{"formula": "β-Ga2O3", "sg": "C2/m", "case": "Fe on Ga's site next to Li on Ga's site, charge +1, spin 3, on the Ga site with 4 O at a mean 1.84 Å and the Ga site with 6 O at a mean 2.00 Å, about C1 symmetry", "xc": "r²SCAN on HSE06 geometries", "net spin magnetization summed over all Fe sites [electrons]": 3.37, "net spin magnetization summed over all Ga sites [electrons]": -0.01, "net spin magnetization summed over all Li sites [electrons]": 0.00, "net spin magnetization summed over all O sites [electrons]": 2.65}